Simulation summary

* hexagonal Ti2AlC (0001) deposited on rhombohedral Sb2Te3 (0001): r²SCAN+rVV10 closest atomic contact across the interface 2.62 Å, interface dipole 0.455 eV
* Im-3m V(100) on Fm-3m TiN(100): r²SCAN+rVV10 ideal work of separation (W_sep) 4.82 J/m2, closest atomic contact across the interface 1.95 Å, contact potential 1.02 eV
* rhombohedral Rb2HfTe3O12 (space group #166): DFT-r2SCAN in-plane strain for the best match to the Si(111) substrate without symmetry breaking 6.6 %, misfit strain for the best simple symmetry-preserving match to Si(111) 6.6 %, strain ε at the optimal simple lattice match with Si(111) 6.6 %
* monoclinic SrGeO3 (10-1) deposited on hexagonal CdSe (10-10): r²SCAN+rVV10 ideal work of separation (W_sep) 0.504 J/m2, closest atomic contact across the interface 2.19 Å, interface dipole -0.292 eV
* Hf contact to Ge (110): r²SCAN with HSE06 band edges electron Schottky barrier 0.470 eV, hole Schottky barrier 0.183 eV [experiment: Hf on Ge: Schottky barrier for electrons = 0.64 eV (300 K, n-type, highest reported value)]
* Ta3VC4 (space group Pm-3m): DFT-r2SCAN net spin moment 0.0 Bohr magnetons per atom
* ZnO–Zn0.9375Cd0.0625O heterointerface on a (10−10) GaN substrate: HSE06 + spin-orbit coupling (remark: this method failed a lab check: barrier for holes) Ev(first layer) - Ev(second layer) -0.0350 eV
* a-SiO2 with a Co3Pt metal gate: r²SCAN with HSE06 band edges (remark: a learned potential made the glass; doubtful) hole Schottky barrier 4.73 eV
* trigonal MgO2H2 (0001) deposited on rhombohedral Ga2O3 (0001): r²SCAN+rVV10 ideal work of separation (W_sep) 0.933 J/m2, closest atomic contact across the interface 1.75 Å, interface dipole -2.99 eV
* Nd2ScSi2 (space group P4/mbm), (211) surface: DFT-r2SCAN specific surface energy 1.3 J/m2
* Fm-3m MgO(100) on Pm-3m Ca3BiN(100): r²SCAN+rVV10 ideal work of separation (W_sep) 0.754 J/m2, closest atomic contact across the interface 2.10 Å, interface dipole -0.278 eV
* Tb contact to In2AsP (110): DFT-r2SCAN interfacial energy γ -3.45 J/m2
* delafossite PtCoO2 (0001) deposited on monoclinic Y2Si2O7 (010): r²SCAN+rVV10 (remark: this method failed a lab check: work of separation) ideal work of separation (W_sep) 1.75 J/m2
* P63/mmc Ru(0001) on Cmcm FeAl6(111): r²SCAN+rVV10 ideal work of separation (W_sep) 4.38 J/m2, closest atomic contact across the interface 2.38 Å, contact potential 0.736 eV
* orthorhombic Ag2GeS3 (100) on a tetragonal HfO2 (101) substrate: r²SCAN+rVV10 with HSE06 band edges Ev(film) - Ev(substrate) 1.89 eV, Ec(film) - Ec(substrate) -2.79 eV
* cubic AlP (110) deposited on cubic BaF2 (111): r²SCAN+rVV10 ideal work of separation (W_sep) 1.10 J/m2, closest atomic contact across the interface 1.79 Å, interface dipole 2.60 eV